Computed values

cubic Ti2NbZn [Fm-3m, cubic], no spin
functional: DFT-r2SCAN
average volume per atom: 16.2 Å³ per atom

Ca4NCl5 [C2/m], gap: HSE06, wavelength: 589, thickness: 500
functional: an independent-particle absorption spectrum (r²SCAN, shifted to HSE06's gap)
computed offset of the absorption edge above Eg: 0.06 eV
refractive index at 589 nm: 1.86
birefringence at 589 nm: 0.027